## ordered BaMg0.5Zn1.5Au2 in #115, neutral barium vacancy defect, 30 atoms/cell
r2SCAN results
near-Fermi-level density of states (DOS, window half-width ≈ 0.4 eV): 0.447 states/eV per atom

## (110)-oriented ordered PdIn0.75Al0.25 surface in #123, 11.1 Å thick film
SOGGA results
remark: doubtful: it includes the strain energy of another functional's geometry
surface energy γ: 1.19 J/m^2

## (010)-oriented η-AuSn4 surface in #68, 5.9 Å thick film
r2SCAN results
mean NN distance: 2.832 Å
extent of the slab's atomic coordinates along the surface normal: 2.860 Å
closest atom–atom distance: 2.832 Å

## ordered Hf0.75Zr0.25Fe in #123
PBEsol results
lowest zone-center optical phonon frequency (negative if imaginary): 54.96 cm-1

## Mg2ScWO6 in #146, lithium replacing magnesium (site 2 of 2), 1 out of 8
HSE06 results
remark: doubtful: it includes the strain energy of another functional's geometry
ΔE_sub: -0.59 eV

## (100)-oriented matlockite-type BaFI surface, 9.2 Å thick film
SevenNet-0 (machine-learned potential) results
surface energy γ: 0.29 J/m^2

## (010)-oriented Sr2Bi2O2Te3 surface in #12, 4.2 Å thick film
r2SCAN+D4 results
electron affinity: 3.09 eV

## Sc6SnSe5 in #12, neutral selenium vacancy defect (site 1 of 3), 36 atoms/cell
BEEF-vdW results
near-Fermi-level density of states (DOS, window half-width ≈ 0.4 eV): 0.583 states/eV per atom

## ordered In0.75Al0.25Sb in #160, selenium replacing antimony (site 2 of 8), x_Se = 4.17%
r2SCAN results
lattice constant a: 4.575 Å
c: 89.43 Å
mean dopant-site bond length (CN = 4): 2.785 Å
ΔV/V (per-atom volumes): 0.029 %

## HfNbN2 in P-6m2, neutral N vacancy (next to 3 Hf and 3 Nb), 48-atom cell
HSE06 results
near-Fermi-level density of states (DOS, window half-width ≈ 0.4 eV): 0.242 states/eV per atom

## BaCuGa3 in I4mm
r2SCAN results
near-Fermi-level density of states (DOS, window half-width ≈ 0.2 eV): 0.389 states/eV per atom

## Z-phase TaCrN in P4/nmm, (100) surface, 4.5 Å film
PET-OMat-S (machine-learned potential) results
surface energy γ: 2.85 J/m^2

## Ba3FeTa2O9 in #164, neutral barium vacancy defect (site 1 of 2), 30 atoms/cell
r2SCAN results
average outward breathing displacement of the defect's nearest neighbours: 0.028 Å
largest displacement magnitude among host-lattice atoms: 0.245 Å

## (100)-oriented gallium(III) arsenide surface in #136, 6.9 Å thick film
CHGNet 0.3.0 (machine-learned potential) results
surface energy γ: 0.14 J/m^2
measured: GaAs (F-43m): surface energy 0.87 J/m² ((110) face, fracture energy, fracture experiments)

## K2HN3C3O3 in Cmcm, neutral C vacancy (site 1 of 2), 24-atom cell, from the pure elements
r2SCAN+rVV10 results
remark: doubtful: it includes the strain energy of another functional's geometry
defect formation energy: 4.11 eV

## (110)-oriented NbPd3Zn2 surface in #123, 8.0 Å thick film
PBEsol results
WF: 4.54 eV

## NbMoN in P3m1
MACE-MPA-0 (machine-learned potential) results
E_f: -0.50 eV atom⁻¹

## MgV2Cl6 in #12
LC-ωPBE results
remark: not the ground state
calculated width of the largest electronic gap close to EF: 10.01 eV
calculated energy gap between occupied and unoccupied states: 10.01 eV
highest spin moment of any atom: 2.675 μ_B

## L21 FeCo2Ge, copper replacing iron, 1 out of 8
PBEsol results
ΔE_sub: -0.10 eV

## Ti3MoC3N in R3m, B substituting for C (site 1 of 3), 1 in 12
PBEsol results
near-Fermi-level density of states (DOS, window half-width ≈ 0.4 eV): 0.354 states/eV per atom

## Sr2SbBr in #166, neutral antimony vacancy defect, 28 atoms/cell
RS-DDH results
highest spin moment of any atom: 0.009 μ_B

## silver tricyanomethanide in #8, cobalt replacing silver, 1 out of 4
HSE06+D3(BJ) results
calculated width of the largest electronic gap close to EF: 2.526 eV
calculated energy gap between occupied and unoccupied states: 2.526 eV
net magnetic moment of the simulation cell (spin only): 2 μ_B
highest spin moment of any atom: 1.947 μ_B

## GaAl2N2P in #1, tin replacing aluminum (site 3 of 4), 1 out of 8
PBEsol results
calculated energy gap between occupied and unoccupied states: 0.000 eV

## ordered Hf0.25Zr0.75P in #221, neutral phosphorus-on-hafnium antisite, 32 atoms/cell
r2SCAN results
near-Fermi-level density of states (DOS, window half-width ≈ 0.4 eV): 0.446 states/eV per atom

## WMoIrAg, (001)-oriented film, around 10 Å in thickness, indices relative to the ordered structure's axes
HISS+SOC results
WF: 4.25 eV

## (001)-oriented Sc3Au2Ga4 surface in #12, 7.3 Å thick film
PBEsol results
WF: 4.16 eV

## (10-10)-oriented Y3AsS2 surface in #164, 13.6 Å thick film
LDA results
remark: doubtful: it includes the strain energy of another functional's geometry
surface energy γ: 1.44 J/m^2

## Ba3Ga2Si2 in #71, neutral argon interstitial defect, 35-atom supercell, elemental reference states
r2SCAN results
defect formation energy: 2.25 eV

## ordered Na0.5Li0.5RuO3 in #5
HSE06 results
remark: doubtful: it includes the strain energy of another functional's geometry
enthalpy of mixing ΔH_mix from the C2/m end members LiRuO3 and NaRuO3: -11.67 meV per atom

## WTiMo2S8 in #44
HSEsol results
near-Fermi-level density of states (DOS, window half-width ≈ 0.4 eV): 0.173 states/eV per atom

## PbGe2Br6 in R-3m, neutral Pb-on-Ge antisite, 36-atom cell, from the pure elements
PET-OMAD-S (machine-learned potential) results
remark: doubtful: it includes the strain energy of another functional's geometry
defect formation energy: -0.91 eV

## Ba2Mg3Ag in R-3m, Zr substituting for Ba, 1 in 8
SOGGA results
near-Fermi-level density of states (DOS, window half-width ≈ 0.4 eV): 0.893 states/eV per atom